| Crystal | Space group | Case | Method | Remark | Result |
|---|---|---|---|---|---|
| orthorhombic BiInSe | Pnma | v_In^×, In-rich | r²SCAN+rVV10 | ends as Bi on In's site beside a vacancy of Bi | unrelaxed defect formation energy 3.33 eV; change in net magnetic moment 1 μB |
| CaAl2O(BO3)2 | R-3c | (0001) surface, ending in half a plane of Ca over O3B, from the bulk band edges | HSE | - | ionization potential (IP) 5.98 eV |